Computed values

C-doped Σ19 (116)[1-10] symmetric tilt grain boundary in bcc Mo, one solute atom per 0.61 nm² by DFT (r2SCAN) (remark: not checked against measurements) → free-surface segregation energy from an interstitial site in bulk Mo (negative if bound), solute left where the cleavage finds it -2.42 eV
N at the Mo(110)/TiN(111) coincidence interface with Ti-terminated TiN, one solute atom per 0.98 nm², matched at 14:13 surface cells, rotated by 0.8°, TiN strained by 0.2% and -2.7% by DFT (r2SCAN) (remark: not checked against measurements; an idealized interface, with no sites tried inside the TiN) → interstitial-solute segregation energy to the TiN fracture surface from bulk molybdenum (negative for favorable segregation) -3.27 eV
C at the coincidence interface of Mo(110) with Ta-terminated WC-type TaN(0001), one solute atom per 1.05 nm², matched at 15:14 surface cells, rotated by 0.4°, TaN strained by 1.4% and -0.7% by DFT (r2SCAN) (remark: not checked against measurements; an idealized interface, with no sites tried inside the TaN; the host has moments that may be an artifact) → interstitial-solute segregation energy to the TaN fracture surface from bulk molybdenum (negative for favorable segregation) -2.03 eV